Calculated properties

With r2SCAN, we obtain for a sheet of CrGeTe3 (both in-plane lattice constants changed by -2.4%) an electron affinity of 4.5 eV.
Calculations on a sheet of CrFeBr6 with PBE (remark: not the ground state) yield an electron affinity of 6.1 eV.
With PBEsol, we obtain for a sheet of GeSe (remark: doubtful) an electron affinity of 3.5 eV.
With LDA, we obtain for a sheet of SnS2 an electron affinity of 5.4 eV.